DFT results

Within DD-PBE0 on HSE06 geometries, carbon at the silicon position next to the oxygen self-interstitial in alpha-quartz silicon dioxide (charge +1, spin 1/2, about C1 symmetry, nucleus: O with 1 O at 1.33 Å and 1 Si at 1.71 Å, 1.33 Å from the atom with the most spin) is found to have an isotropic hyperfine parameter a for ¹⁷O of -33.2 MHz, a uniaxial hyperfine constant b of the oxygen-17 nucleus (A∥ = a + 2b) of -45.1 MHz, a nuclear quadrupole coupling constant of ¹⁷O of -13.4 MHz and a N↑ − N↓ in the atom's Voronoi cell of 0.223 electrons.
Si on Hf's site next to interstitial N in monoclinic HfO2 (space group P21/c) (charge 0, spin 1/2, about C1 symmetry, nucleus: O with 1 Si at 1.68 Å and 2 Hf at 2.14 to 2.20 Å, 2.68 Å from the atom with the most spin) was studied in DD-PBE0 on HSE06 geometries (remark: this charge is never the stable one), where its isotropic hyperfine parameter a for ¹⁷O equals -4.21 MHz, its uniaxial hyperfine constant b of the oxygen-17 nucleus (A∥ = a + 2b) equals -2.37 MHz, its nuclear quadrupole coupling constant of ¹⁷O equals -3.71 MHz and its N↑ − N↓ in the atom's Voronoi cell equals 0.013 electrons.
Cr on Al's site in α-Al2O3 (space group R-3c) (charge 0, spin 3/2, about C3 symmetry, nucleus: O with 3 Al at 1.85 to 1.99 Å and 1 Cr at 1.99 Å, 1.99 Å from the atom with the most spin, mean of 3 alike) was studied in PBEsol on HSE06 geometries, where its isotropic hyperfine parameter a for ¹⁷O equals 1.09 MHz, its uniaxial hyperfine constant b of the oxygen-17 nucleus (A∥ = a + 2b) equals 1.24 MHz, its nuclear quadrupole coupling constant of ¹⁷O equals 2.34 MHz and its N↑ − N↓ in the atom's Voronoi cell equals 0.021 electrons.
Within hybrid DFT (HSE06), aluminum at the hafnium position next to an oxygen monovacancy in ordered Hf₀.₅Zr₀.₅O₂ (space group Pc, monoclinic) (polar orthorhombic phase, Hf and Zr in alternate (001) planes, charge +2, spin 1/2, on the O site with 2 Hf and 2 Zr at a mean 2.19 Å, about C1 symmetry, nucleus: O with 1 Al at 1.96 Å, 1 Hf at 2.05 Å and 1 Zr at 2.19 Å, 2.39 Å from the atom with the most spin) is found to have an isotropic hyperfine parameter a for ¹⁷O of -36.8 MHz, a uniaxial hyperfine constant b of the oxygen-17 nucleus (A∥ = a + 2b) of -29.1 MHz, a nuclear quadrupole coupling constant of ¹⁷O of -2.01 MHz, an asymmetry parameter of the electric-field-gradient (EFG) tensor of 0.50, a N↑ − N↓ in the atom's Voronoi cell of 0.173 electrons and a s-orbital spin population in the atom's PAW sphere of 0.006 electrons.
The oxygen self-interstitial in beta-gallia (space group C2/m, monoclinic) (charge +1, spin 1/2, about C1 symmetry, nucleus: O with 3 Ga at 1.84 to 1.94 Å, 2.54 Å from the atom with the most spin) was studied in r2SCAN on HSE06 geometries (remark: in a test radical the isotropic part was over 25% off the all-electron value), where its isotropic hyperfine parameter a for ¹⁷O equals -12.0 MHz and its uniaxial hyperfine constant b of the oxygen-17 nucleus (A∥ = a + 2b) equals -7.80 MHz.
Within DD-PBE0 on HSE06 geometries, chromium at the zinc position in ZnO (zinc(II) oxide) (charge +2, spin 1, about C3v symmetry, nucleus: O with 1 Cr at 1.78 Å and 3 Zn at 2.11 to 2.13 Å, 1.78 Å from the atom with the most spin, mean of 3 alike) is found to have an isotropic hyperfine parameter a for ¹⁷O of 1.05 MHz, a uniaxial hyperfine constant b of the oxygen-17 nucleus (A∥ = a + 2b) of 4.30 MHz, a nuclear quadrupole coupling constant of ¹⁷O of -2.25 MHz and a N↑ − N↓ in the atom's Voronoi cell of 0.019 electrons.
Nitrogen at the oxygen position next to an oxygen monovacancy in rutile germanium oxide (space group P4₂/mnm, tetragonal) (charge +2, spin 1/2, about C2v symmetry, nucleus: O with 3 Ge at 1.88 to 1.90 Å, 3.21 Å from the atom with the most spin, mean of 2 alike) was studied in DD-PBE0 on HSE06 geometries, where its isotropic hyperfine parameter a for ¹⁷O equals 0.54 MHz, its uniaxial hyperfine constant b of the oxygen-17 nucleus (A∥ = a + 2b) equals -0.61 MHz, its nuclear quadrupole coupling constant of ¹⁷O equals 7.94 MHz and its N↑ − N↓ in the atom's Voronoi cell equals 0.002 electrons.
The oxygen self-interstitial in hexagonal lanthanum(III) oxide (charge +1, spin 1/2, about Ci symmetry, nucleus: O with 4 La at 2.38 to 2.41 Å and 1 O at 2.60 Å, 2.6 Å from the atom with the most spin, mean of 2 alike) was studied in DD-PBE0 on HSE06 geometries (remark: this charge is never the stable one), where its isotropic hyperfine parameter a for ¹⁷O equals -4.39 MHz, its uniaxial hyperfine constant b of the oxygen-17 nucleus (A∥ = a + 2b) equals -5.73 MHz, its nuclear quadrupole coupling constant of ¹⁷O equals -0.41 MHz and its N↑ − N↓ in the atom's Voronoi cell equals 0.032 electrons.
A vacancy of Hf in HfSiO4 (space group I41/amd) (charge -3, spin 1/2, about Cs symmetry, nucleus: O with 1 Si at 1.69 Å and 1 Hf at 2.35 Å, with the most spin) was studied in r2SCAN on HSE06 geometries (remark: this charge is never the stable one; in a test radical the isotropic part was over 25% off the all-electron value), where its isotropic hyperfine parameter a for ¹⁷O equals -84.2 MHz and its uniaxial hyperfine constant b of the oxygen-17 nucleus (A∥ = a + 2b) equals -117 MHz.
Titanium at the zirconium position in baddeleyite (zirconium oxide) (charge +2, spin 1, about C1 symmetry, nucleus: O with 1 Ti at 2.17 Å, 2 Zr at 2.19 to 2.20 Å and 3 O at 2.38 to 2.48 Å, 2.47 Å from the atom with the most spin) was studied in DD-PBE0 on HSE06 geometries (remark: a lower, rearranged state exists), where its isotropic hyperfine parameter a for ¹⁷O equals -22.5 MHz, its uniaxial hyperfine constant b of the oxygen-17 nucleus (A∥ = a + 2b) equals -54.8 MHz, its nuclear quadrupole coupling constant of ¹⁷O equals -12.2 MHz and its N↑ − N↓ in the atom's Voronoi cell equals 0.726 electrons.
Boron at the silicon position next to a hydrogen interstitial defect in Si₂N₂O (disilicon dinitride oxide) (space group Cmc2₁, orthorhombic) (charge +1, spin 1/2, about C1 symmetry, nucleus: O with 2 Si at 1.61 to 1.64 Å, 2.77 Å from the atom with the most spin) was studied in r2SCAN on HSE06 geometries (remark: in a test radical the isotropic part was over 25% off the all-electron value), where its isotropic hyperfine parameter a for ¹⁷O equals -3.77 MHz and its uniaxial hyperfine constant b of the oxygen-17 nucleus (A∥ = a + 2b) equals -4.78 MHz.
Within DD-PBE0 on HSE06 geometries, magnesium at the titanium position in anatase titania (space group I4₁/amd, tetragonal) (charge -1, spin 1/2, about C2v symmetry, nucleus: O with 3 Ti at 1.93 to 1.99 Å, 2.71 Å from the atom with the most spin, mean of 4 alike) (remark: this charge is never the stable one) is found to have an isotropic hyperfine parameter a for ¹⁷O of -8.62 MHz, a uniaxial hyperfine constant b of the oxygen-17 nucleus (A∥ = a + 2b) of -7.35 MHz, a nuclear quadrupole coupling constant of ¹⁷O of -1.13 MHz and a N↑ − N↓ in the atom's Voronoi cell of 0.042 electrons.
Nitrogen at the oxygen position next to an oxygen monovacancy in rutile stannic oxide (charge +2, spin 1/2, about C2v symmetry, nucleus: O with 3 Sn at 2.04 to 2.11 Å, 2.85 Å from the atom with the most spin, mean of 4 alike) was studied in DD-PBE0 on HSE06 geometries, where its isotropic hyperfine parameter a for ¹⁷O equals -1.57 MHz, its uniaxial hyperfine constant b of the oxygen-17 nucleus (A∥ = a + 2b) equals -3.38 MHz, its nuclear quadrupole coupling constant of ¹⁷O equals 6.52 MHz and its N↑ − N↓ in the atom's Voronoi cell equals 0.015 electrons.
Phosphorus at the oxygen position in MgO (magnesia) (charge +1, spin 1, about D3d symmetry, nucleus: O with 6 Mg at 2.09 to 2.12 Å, 3.04 Å from the atom with the most spin, mean of 6 alike) was studied in PBEsol on HSE06 geometries, where its isotropic hyperfine parameter a for ¹⁷O equals -1.02 MHz, its uniaxial hyperfine constant b of the oxygen-17 nucleus (A∥ = a + 2b) equals -1.83 MHz, its nuclear quadrupole coupling constant of ¹⁷O equals -0.71 MHz and its N↑ − N↓ in the atom's Voronoi cell equals 0.020 electrons.